Y$_{2}$Al$_{2}$Sn (P4/mbm) by r²SCAN → colour CIELAB (L*) 79, colour CIELAB (a*) 0.00, colour CIELAB (b*) 3, colour CIELAB (C*) 3
V$_{2}$CSb (R$\bar{3}$m) by r²SCAN → states at the Fermi level per eV per atom of its element (V 3d) 0.56, states at the Fermi level per eV per atom of its element (C 2p) 0.055, states at the Fermi level per eV per atom of its element (Sb 5s) 0.013, states at the Fermi level per eV per atom of its element (Sb 5p) 0.22
Y$_{2}$ScAs$_{2}$ (P4/mbm) by r²SCAN → theoretical band gap 0.00 eV
Ba$_{2}$InZrTe$_{5}$ (Cmc2$_{1}$) by HSE06 → theoretical least direct gap 0.49 eV
Cu$_{2}$AuGa (P4/mmm) by r²SCAN → nearest neighbours (Cu–Au) 2.69 Å, nearest neighbours (Cu–Ga) 2.69 Å
Sc2WRuC3 (Cm) by r²SCAN → electrons per atom (filled shells, C 2p) 3.3, band centre from the Fermi level (filled shells, C 2p) -4.06 eV
Ba$_{4}$PdPtCl$_{2}$ (P2/m) by r2SCAN+rVV10 → states at the Fermi level 0.62 per eV per atom
Pt$_{2}$IrO$_{6}$ (C2/m) by r2SCAN+rVV10 → mean Bader charge (Pt) 1.61 e, mean Bader charge (Ir) 1.78 e, mean Bader charge (O) -0.83 e
Sr$_{6}$Si$_{2}$O (P2$_{1}$/c) by r²SCAN → electron mass (at 3° from a) 0.77 m_e, electron mass (along b) 1.1 m_e, electron mass (at 3° from the normal to the ab plane) 3.1 m_e
Li4Ba2SrP4 (Immm) by r²SCAN → mean Bader charge (Li) 0.86 e, mean Bader charge (Ba) 1.21 e, mean Bader charge (Sr) 1.44 e, mean Bader charge (P) -1.83 e
Ca$_{2}$AuO$_{2}$Cl (R$\bar{3}$m) by HSE06 → theoretical band gap 4.03 eV
MgHfPd (P4/nmm) by r²SCAN → theoretical band gap 0.00 eV
LaNiAl$_{4}$ (Pmma) by r²SCAN → permittivity at 633 nm (ε1) 1.1, permittivity at 633 nm (ε2) 31
Y$_{4}$SiSbSe$_{2}$ (P2/m) by r2SCAN+rVV10 → bulk modulus 73 GPa
PbVO$_{2}$(SeO$_{3}$)F (Pbca) by r²SCAN → field gradient Vzz (Se) -37.8 ×10²¹ V/m², field gradient's asymmetry (Se) 0.29, field gradient Vzz (F) 4.59 ×10²¹ V/m², field gradient's asymmetry (F) 0.61
Co$_{2}$AuSn$_{4}$ (R$\bar{3}$m) by r²SCAN → electrons per atom (filled shells, Co 3d) 8.1, band centre from the Fermi level (filled shells, Co 3d) -1.30 eV, electrons per atom (filled shells, Au 5d) 9.6, band centre from the Fermi level (filled shells, Au 5d) -5.04 eV, electrons per atom (filled shells, Sn 5s) 1.5, band centre from the Fermi level (filled shells, Sn 5s) -7.52 eV